Computed values

- Cu3Au-type PdCu3: WC+SOC (remark: doubtful) average electron speed at the Fermi level 6.886 10⁵ m/s
- LiRh (space group P-6m2, No. 187): PBEsol (remark: doubtful) average electron speed at the Fermi level 3.472 10⁵ m/s
- titanium monosilicide (space group P4/nmm, No. 129): WC (remark: doubtful) average electron speed at the Fermi level 2.629 10⁵ m/s
- InBC (space group P-6m2): rev-vdW-DF2 average electron speed at the Fermi level 7.518 10⁵ m/s